Simulation summary

With SCAN, we obtain for TaNbC2 (Pm) (remark: doubtful: it includes the strain energy of another functional's geometry) a relative energy vs. P2/m ordering of 1.282 meV per atom.

Calculations on MgPbSn<sub>2</sub>Te<sub>4</sub> (Cmmm) with GGA-PBEsol yield a relative energy vs. P2/m ordering of -17.93 meV per atom.